the H-decorated (10-11)[1-210] symmetric tilt grain boundary in hcp Ru (interstitial site, solute coverage 2.53 atoms/nm²) was studied in r2SCAN + Landauer transport (remark: this method missed its lab check on pure metals' clean boundaries), where its ΔRA relative to the clean boundary equals 0.019 fΩ m², its area-normalized resistance equals 0.302 fΩ m², its mean electron reflection probability equals 33.0 % and its Landauer conductance per unit area equals 1.090 ×10¹⁵ S/m².
Ti substituting for Al at the Σ5 (310)[001] symmetric tilt grain boundary in CsCl-type NiAl (3.86 solute atoms per nm²) was studied in PBEsol + Landauer transport (remark: the same calculation in r2SCAN missed its lab check on pure metals' clean boundaries; the solute changed the boundary's structure; may not be converged), where its ΔRA relative to the clean boundary equals 0.294 fΩ m², its area-normalized resistance equals 0.850 fΩ m², its mean electron reflection probability equals 46.1 % and its Landauer conductance per unit area equals 0.5425 ×10¹⁵ S/m².
Mn at the Σ11 (113)[1-10] symmetric tilt grain boundary in fcc Rh (substituting for Rh, 2.78 solute atoms per nm²) was studied in PBEsol + Landauer transport (remark: the same calculation in r2SCAN missed its lab check on pure metals' clean boundaries; what a magnetic solute adds depends strongly on the functional; may not be converged), where its ΔRA relative to the clean boundary equals 0.068 fΩ m², its area-normalized resistance equals 0.269 fΩ m², its mean electron reflection probability equals 38.7 % and its Landauer conductance per unit area equals 1.436 ×10¹⁵ S/m².
Within PBEsol + Landauer transport, oxygen incorporated interstitially at the asymmetric Σ75 (3 -4 0)/(2 -11 10) interface between CsCl-type RuAl grains misoriented by 52.2° (site ranked 2 of 127 by stability with a machine-learned interatomic potential (1 = most stable), 0.75 solute atoms/nm²) (remark: the same calculation in r2SCAN missed its lab check on pure metals' clean boundaries; it moved off that site as it relaxed) is found to have a ΔRA relative to the clean boundary of 0.079 fΩ m², an area-normalized resistance of 1.36 fΩ m², a mean probability of electron backscattering into the (3 -4 0) grain for incidence from that grain of 64.9 %, a mean probability of electron backscattering into the (2 -11 10) grain for incidence from that grain of 65.0 % and a Landauer conductance per unit area of 0.4782 ×10¹⁵ S/m².
Within r2SCAN + Landauer transport, P at the Σ5(001) twist GB in fcc Cu (substitutional at Cu site, 3.13 solute atoms/nm²) (remark: this method missed its lab check on pure metals' clean boundaries; the solute changed the boundary's structure; may not be converged) is found to have a ΔRA relative to the clean boundary of 0.38 fΩ m², an area-normalized resistance of 0.538 fΩ m², a mean electron reflection probability of 37.3 % and a Landauer conductance per unit area of 0.6934 ×10¹⁵ S/m².
Within LAK + Landauer transport, C interstitial at the asymmetric Σ33 (-2 -13 5)/(-3 -3 2) grain boundary in bcc Mo (misorientation angle 33.6°) (site ranked 64 of 76 by stability with a machine-learned interatomic potential (1 = most stable), 0.72 solute atoms/nm²) (remark: the same calculation in r2SCAN missed its lab check on pure metals' clean boundaries) is found to have a ΔRA relative to the clean boundary of 0.086 fΩ m², an area-normalized resistance of 0.973 fΩ m², a mean probability of electron backscattering into the (-2 -13 5) grain for incidence from that grain of 53.5 %, a mean probability of electron backscattering into the (-3 -3 2) grain for incidence from that grain of 53.0 % and a Landauer conductance per unit area of 0.5478 ×10¹⁵ S/m².
Ti-for-Ni substitution at the (110) twin boundary of MnP-structure NiSi (areal solute density 1.47 atoms/nm²) was studied in PBEsol + Landauer transport (remark: the same calculation in r2SCAN missed its lab check on pure metals' clean boundaries; may not be converged), where its ΔRA relative to the clean boundary equals 0.48 fΩ m², its area-normalized resistance equals 1.62 fΩ m², its mean electron reflection probability equals 50.1 % and its Landauer conductance per unit area equals 0.3082 ×10¹⁵ S/m².
Within PBEsol + Landauer transport, Ni substituting for Sc at the Σ5 (210)[001] symmetric tilt grain boundary in L12 Al3Sc (0.89 solute atoms per nm²) (remark: the same calculation in r2SCAN missed its lab check on pure metals' clean boundaries; may not be converged) is found to have a ΔRA relative to the clean boundary of 0.31 fΩ m², an area-normalized resistance of 1.79 fΩ m², a mean electron reflection probability of 50.8 % and a Landauer conductance per unit area of 0.2847 ×10¹⁵ S/m².
O solutes at the symmetric Σ11 (113)[1-10] tilt boundary in fcc Ir (substitutional at Ir site, 8.16 solute atoms/nm²) was studied in r2SCAN + Landauer transport (remark: this method missed its lab check on pure metals' clean boundaries; the solute changed the boundary's structure; may not be converged), where its ΔRA relative to the clean boundary equals 0.561 fΩ m², its area-normalized resistance equals 0.848 fΩ m², its mean electron reflection probability equals 63.3 % and its Landauer conductance per unit area equals 0.7466 ×10¹⁵ S/m².
interstitial O at the Σ5 (310)[001] symmetric tilt grain boundary in fluorite CoSi2 (1.12 solute atoms per nm²) was studied in PBEsol + Landauer transport (remark: the same calculation in r2SCAN missed its lab check on pure metals' clean boundaries; a lower structure may exist; may not be converged), where its ΔRA relative to the clean boundary equals -0.040 fΩ m², its area-normalized resistance equals 2.19 fΩ m², its mean electron reflection probability equals 63.9 % and its Landauer conductance per unit area equals 0.2922 ×10¹⁵ S/m².
the C interstitial at the (-5 -3 4)/(-3 2 1) asymmetric GB (31°) of θ-CuAl₂ (site ranked 86 of 95 by stability with a machine-learned interatomic potential (1 = most stable), 0.91 solute atoms/nm²) was studied in r2SCAN + Landauer transport (remark: this method missed its lab check on pure metals' clean boundaries), where its ΔRA relative to the clean boundary equals 0.085 fΩ m², its area-normalized resistance equals 1.08 fΩ m², its mean probability of electron backscattering into the (-5 -3 4) grain for incidence from that grain equals 51.4 %, its mean probability of electron backscattering into the (-3 2 1) grain for incidence from that grain equals 49.9 % and its Landauer conductance per unit area equals 0.4673 ×10¹⁵ S/m².